DFT results

## HfZr2Se4 [C2/m]
r²SCAN results
plasma frequency: 2.03 eV
rms Fermi velocity: 3.09 ×10⁵ m/s
resistivity times mean free path: 40.6 ×10⁻¹⁶ Ω m²
lowest plasma frequency: 1.24 eV
highest plasma frequency: 2.41 eV
resistivity times mean free path along best axis: 30.4 ×10⁻¹⁶ Ω m²

## AcPtAl4Si2 [P4/mmm]
r²SCAN results
plasma frequency: 4.09 eV
rms Fermi velocity: 6.70 ×10⁵ m/s
resistivity times mean free path: 21.8 ×10⁻¹⁶ Ω m²
lowest plasma frequency: 2.33 eV
highest plasma frequency: 4.73 eV
resistivity times mean free path along best axis: 17.1 ×10⁻¹⁶ Ω m²

## ScY₃Ca₃S₈ [R3̄m]
r²SCAN results
plasma frequency: 3.32 eV
rms Fermi velocity: 6.15 ×10⁵ m/s
resistivity times mean free path: 27.9 ×10⁻¹⁶ Ω m²
lowest plasma frequency: 3.09 eV
highest plasma frequency: 3.43 eV
resistivity times mean free path along best axis: 27.0 ×10⁻¹⁶ Ω m²

## GaIn₂F₆ [C2/m]
r²SCAN results
plasma frequency: 3.02 eV
rms Fermi velocity: 9.53 ×10⁵ m/s
resistivity times mean free path: 51.3 ×10⁻¹⁶ Ω m²
lowest plasma frequency: 0.42 eV
highest plasma frequency: 5.18 eV
resistivity times mean free path along best axis: 17.4 ×10⁻¹⁶ Ω m²

## hexagonal close-packed rhenium
r²SCAN results
plasma frequency: 7.27 eV
rms Fermi velocity: 6.49 ×10⁵ m/s
resistivity times mean free path: 6.50 ×10⁻¹⁶ Ω m²
lowest plasma frequency: 6.98 eV
highest plasma frequency: 7.82 eV
resistivity times mean free path along best axis: 5.71 ×10⁻¹⁶ Ω m²

## Ti₄GeSe₈ [R3̄m]
r²SCAN results
plasma frequency: 1.56 eV
rms Fermi velocity: 2.13 ×10⁵ m/s
resistivity times mean free path: 46.6 ×10⁻¹⁶ Ω m²
lowest plasma frequency: 0.65 eV
highest plasma frequency: 1.86 eV
resistivity times mean free path along best axis: 33.4 ×10⁻¹⁶ Ω m²

## FeNi4Pt7 [P-1]
r²SCAN results
plasma frequency: 4.26 eV
rms Fermi velocity: 3.46 ×10⁵ m/s
resistivity times mean free path: 11.7 ×10⁻¹⁶ Ω m²
lowest plasma frequency: 3.90 eV
highest plasma frequency: 4.72 eV
resistivity times mean free path along best axis: 10.1 ×10⁻¹⁶ Ω m²

## InIr₂Mg₈ [C2/m]
r²SCAN results
plasma frequency: 4.25 eV
rms Fermi velocity: 6.91 ×10⁵ m/s
resistivity times mean free path: 19.7 ×10⁻¹⁶ Ω m²
lowest plasma frequency: 3.67 eV
highest plasma frequency: 4.62 eV
resistivity times mean free path along best axis: 17.2 ×10⁻¹⁶ Ω m²

## TiNiAl [Amm2]
r²SCAN results
plasma frequency: 2.37 eV
rms Fermi velocity: 2.13 ×10⁵ m/s
resistivity times mean free path: 20.2 ×10⁻¹⁶ Ω m²
lowest plasma frequency: 2.25 eV
highest plasma frequency: 2.47 eV
resistivity times mean free path along best axis: 18.4 ×10⁻¹⁶ Ω m²

## MnHfSe4 [P2/m]
r²SCAN+rVV10 results
plasma frequency: 0.29 eV
rms Fermi velocity: 1.78 ×10⁵ m/s
lowest plasma frequency: 0.12 eV
highest plasma frequency: 0.38 eV
resistivity times mean free path along best axis: 746 ×10⁻¹⁶ Ω m²

## SnNiMg₂ [P6₃/mmc]
r²SCAN results
plasma frequency: 4.60 eV
rms Fermi velocity: 7.08 ×10⁵ m/s
resistivity times mean free path: 18.7 ×10⁻¹⁶ Ω m²
lowest plasma frequency: 2.89 eV
highest plasma frequency: 5.25 eV
resistivity times mean free path along best axis: 15.0 ×10⁻¹⁶ Ω m²

## CaCoGe2 [Cmcm]
r²SCAN results
plasma frequency: 4.01 eV
rms Fermi velocity: 4.66 ×10⁵ m/s
resistivity times mean free path: 15.2 ×10⁻¹⁶ Ω m²
lowest plasma frequency: 3.09 eV
highest plasma frequency: 4.76 eV
resistivity times mean free path along best axis: 11.6 ×10⁻¹⁶ Ω m²

## Pd7Pt2In3 [Fmmm]
r²SCAN results
plasma frequency: 4.95 eV
rms Fermi velocity: 6.11 ×10⁵ m/s
resistivity times mean free path: 13.0 ×10⁻¹⁶ Ω m²
lowest plasma frequency: 4.48 eV
highest plasma frequency: 5.68 eV
resistivity times mean free path along best axis: 9.88 ×10⁻¹⁶ Ω m²

## Zr6Ir7Ga16 [Fm-3m]
r²SCAN results
plasma frequency: 2.35 eV
rms Fermi velocity: 2.58 ×10⁵ m/s
resistivity times mean free path: 25.1 ×10⁻¹⁶ Ω m²

## PuLa₂Ba₃Te₆ [C2/m]
r²SCAN+rVV10 results
plasma frequency: 2.80 eV
rms Fermi velocity: 4.80 ×10⁵ m/s
resistivity times mean free path: 32.9 ×10⁻¹⁶ Ω m²
lowest plasma frequency: 2.67 eV
highest plasma frequency: 2.87 eV
resistivity times mean free path along best axis: 31.2 ×10⁻¹⁶ Ω m²

## SnMnPd₂ [Fm3̄m]
r²SCAN results
plasma frequency: 6.80 eV
rms Fermi velocity: 8.75 ×10⁵ m/s
resistivity times mean free path: 9.57 ×10⁻¹⁶ Ω m²
spin polarisation of current: 33 %

## La3Rh2Cu2Si4 [Immm]
r²SCAN results
plasma frequency: 3.25 eV
rms Fermi velocity: 3.86 ×10⁵ m/s
resistivity times mean free path: 19.0 ×10⁻¹⁶ Ω m²
lowest plasma frequency: 3.15 eV
highest plasma frequency: 3.35 eV
resistivity times mean free path along best axis: 17.2 ×10⁻¹⁶ Ω m²

## InCuCoZr [F4̄3m]
r²SCAN results
plasma frequency: 2.25 eV
rms Fermi velocity: 3.03 ×10⁵ m/s
resistivity times mean free path: 32.3 ×10⁻¹⁶ Ω m²

## Pt₂MgCaGe₂ [P3̄m1]
r²SCAN results
plasma frequency: 5.82 eV
rms Fermi velocity: 8.19 ×10⁵ m/s
resistivity times mean free path: 12.8 ×10⁻¹⁶ Ω m²
lowest plasma frequency: 3.26 eV
highest plasma frequency: 6.75 eV
resistivity times mean free path along best axis: 9.98 ×10⁻¹⁶ Ω m²

## IrMn₅ [Amm2]
r²SCAN results
plasma frequency: 2.17 eV
rms Fermi velocity: 1.88 ×10⁵ m/s
resistivity times mean free path: 21.8 ×10⁻¹⁶ Ω m²
lowest plasma frequency: 1.77 eV
highest plasma frequency: 2.51 eV
resistivity times mean free path along best axis: 17.1 ×10⁻¹⁶ Ω m²

## PdAgAu4 [P-1]
r²SCAN results
plasma frequency: 6.76 eV
rms Fermi velocity: 10.1 ×10⁵ m/s
resistivity times mean free path: 11.2 ×10⁻¹⁶ Ω m²
lowest plasma frequency: 6.66 eV
highest plasma frequency: 6.83 eV
resistivity times mean free path along best axis: 10.9 ×10⁻¹⁶ Ω m²

## Zn₂CoHf [Pmmn]
r²SCAN results
plasma frequency: 2.93 eV
rms Fermi velocity: 3.29 ×10⁵ m/s
resistivity times mean free path: 21.3 ×10⁻¹⁶ Ω m²
lowest plasma frequency: 1.81 eV
highest plasma frequency: 3.49 eV
resistivity times mean free path along best axis: 15.5 ×10⁻¹⁶ Ω m²

## FeAg₂F₆ [C2/m]
r²SCAN+U results
plasma frequency: 1.33 eV
rms Fermi velocity: 1.42 ×10⁵ m/s
resistivity times mean free path: 42.0 ×10⁻¹⁶ Ω m²
lowest plasma frequency: 0.61 eV
highest plasma frequency: 1.94 eV
resistivity times mean free path along best axis: 19.8 ×10⁻¹⁶ Ω m²

## BiSnBa₂Sb [Pmmn]
r²SCAN+rVV10 results
plasma frequency: 2.92 eV
rms Fermi velocity: 5.50 ×10⁵ m/s
resistivity times mean free path: 37.1 ×10⁻¹⁶ Ω m²
lowest plasma frequency: 1.58 eV
highest plasma frequency: 3.89 eV
resistivity times mean free path along best axis: 28.0 ×10⁻¹⁶ Ω m²

## LaMgSn [P63/mmc]
r²SCAN results
plasma frequency: 1.84 eV
rms Fermi velocity: 4.16 ×10⁵ m/s
resistivity times mean free path: 62.5 ×10⁻¹⁶ Ω m²
lowest plasma frequency: 1.59 eV
highest plasma frequency: 1.95 eV
resistivity times mean free path along best axis: 55.1 ×10⁻¹⁶ Ω m²

## GaZn₅Ni₄ [C2/m]
r²SCAN results
plasma frequency: 5.08 eV
rms Fermi velocity: 5.60 ×10⁵ m/s
resistivity times mean free path: 11.5 ×10⁻¹⁶ Ω m²
lowest plasma frequency: 4.53 eV
highest plasma frequency: 5.37 eV
resistivity times mean free path along best axis: 9.57 ×10⁻¹⁶ Ω m²

## Np₃Rb₄O₁₀ [I4/mmm]
r²SCAN+U results
plasma frequency: 0.94 eV
rms Fermi velocity: 2.57 ×10⁵ m/s
resistivity times mean free path: 143 ×10⁻¹⁶ Ω m²
lowest plasma frequency: 0.00 eV
highest plasma frequency: 1.15 eV
resistivity times mean free path along best axis: 95.4 ×10⁻¹⁶ Ω m²

## GaPdNi [Pnma]
r²SCAN results
plasma frequency: 4.08 eV
rms Fermi velocity: 4.06 ×10⁵ m/s
resistivity times mean free path: 13.1 ×10⁻¹⁶ Ω m²
lowest plasma frequency: 2.91 eV
highest plasma frequency: 4.95 eV
resistivity times mean free path along best axis: 10.1 ×10⁻¹⁶ Ω m²

## NiFe [C2/m]
r²SCAN results
plasma frequency: 6.66 eV
rms Fermi velocity: 5.56 ×10⁵ m/s
resistivity times mean free path: 7.38 ×10⁻¹⁶ Ω m²
lowest plasma frequency: 5.55 eV
highest plasma frequency: 7.24 eV
resistivity times mean free path along best axis: 5.70 ×10⁻¹⁶ Ω m²

## VZrB₃ [Cmcm]
r²SCAN results
plasma frequency: 3.29 eV
rms Fermi velocity: 4.51 ×10⁵ m/s
resistivity times mean free path: 22.4 ×10⁻¹⁶ Ω m²
lowest plasma frequency: 3.09 eV
highest plasma frequency: 3.63 eV
resistivity times mean free path along best axis: 17.6 ×10⁻¹⁶ Ω m²

## NbMo8 [I4/mmm]
r²SCAN results
plasma frequency: 7.35 eV
rms Fermi velocity: 8.17 ×10⁵ m/s
resistivity times mean free path: 7.78 ×10⁻¹⁶ Ω m²
lowest plasma frequency: 7.20 eV
highest plasma frequency: 7.66 eV
resistivity times mean free path along best axis: 7.18 ×10⁻¹⁶ Ω m²

## CrMgSc₂C [P4/mmm]
r²SCAN results
plasma frequency: 2.29 eV
rms Fermi velocity: 3.41 ×10⁵ m/s
resistivity times mean free path: 33.6 ×10⁻¹⁶ Ω m²
lowest plasma frequency: 2.25 eV
highest plasma frequency: 2.38 eV
resistivity times mean free path along best axis: 30.8 ×10⁻¹⁶ Ω m²